Q: What does HSE03+SOC give for orthorhombic CaMgGe (100) in Pnma (t_film = 7.4 Å) (remark: doubtful: the gap is so narrow that the bands may be crossed or inverted)?
A: The computed smallest direct gap is 0.114 eV.

Task: estimate the r2SCAN meta-GGA result for a neutral As-on-Sb antisite (site 3 of 5) in In7As2Sb5 in P1 (42-atom cell).
Answer: mean outward displacement of first-shell atoms from the defect site -0.142 angstrom and maximum host-atom displacement 0.150 angstrom